Calculated properties

Formula, Space group, Method, Remark, Density of states within about 0.4 eV of the Fermi level [states/eV per atom]
CoNi3Si8, Pm-3m, PBEsol, doubtful, 0.213
RuCoSi4, "C2/m, #12", r2SCAN, -, 0.325